Simulation summary

Task: estimate the rSCAN result for Co₂AlGe in #225.
Answer: magnetic moment 0.33 μB per atom

Q: What does HSE06 give for MgVF₆ in #12 (under biaxial strain of -1% in the (100) plane)?
A: The magnetic moment is 0.12 μB per atom.

Q: What does HSE06 give for Co₄PtAl₃ in #99?
A: The magnetic moment is 0.78 μB per atom.

Task: estimate the rev-vdW-DF2 result for V2Sn3SSe9 in P3m1.
Answer: magnetic moment 0.15 μB per atom

Q: What does r2SCAN+D3(BJ) give for beta-oxygen (O) (pressure: 1 GPa)?
A: The magnetic moment is 1.00 μB per atom.

Q: What does r²SCAN give for Co₄FePtNi₁₂ in #2?
A: The magnetic moment is 1.08 μB per atom.

Task: estimate the PBEsol result for AgNi₂AsO₆ in #146 (in the ferromagnetic phase).
Answer: magnetic moment 0.20 μB per atom

Q: What does HSE06 give for TiFeIrZn in #216 (spin arrangement: tetrahedral)?
A: The magnetic moment is 0.00 μB per atom.

Task: estimate the PBEsol result for YCu₂O₄ in #88 (under biaxial strain of +1.5% in the (001) plane).
Answer: magnetic moment 0.12 μB per atom

Q: What does r²SCAN give for CePt in #63 (uniaxial strain ∥ [100]: +2.4%)?
A: The magnetic moment is 0.40 μB per atom.

Q: What does HSEsol give for CsMoBr₆ in #166?
A: The magnetic moment is 0.12 μB per atom.

Task: estimate the PBEsol result for Co₃Ru in #187.
Answer: magnetic moment 0.99 μB per atom

Task: estimate the PBEsol result for Mo₂Co₅Rh in #38 (under biaxial strain of +1% in the (010) plane).
Answer: magnetic moment 0.22 μB per atom

Q: What does PBEsol give for Rh4Co5Ni in P-6m2 (+3% uniaxial strain along [11-20])?
A: The magnetic moment is 1.01 μB per atom.

Q: What does BEEF-vdW give for FeCo₂Ge₄ in #12 (under biaxial strain of +0.8% in the (001) plane)?
A: The magnetic moment is 0.12 μB per atom.

Q: What does N12 give for Ta₂TiWCo₈ in #115 (pressure: 2 GPa)?
A: The magnetic moment is 0.18 μB per atom.